1. As substituting for Si at the (110) twin boundary in MnP-type NiSi, one solute atom per 0.68 nm²: RPBE (remark: not checked against measurements) segregation energy from a substitutional site in bulk NiSi (negative if bound) (most stable site) -0.14 eV